Simulation summary

Formula & Space group & Functional & Mixing energy relative to Cu$_2$MoSe$_4$ and Cu$_2$WSe$_4$ in the P$\bar{4}$2m structure [meV per atom] \\
\hline
ordered Cu$_2$Mo$_{0.5}$W$_{0.5}$Se$_4$ & I$\bar{4}$m2 & rev-vdW-DF2 & 0.072 \\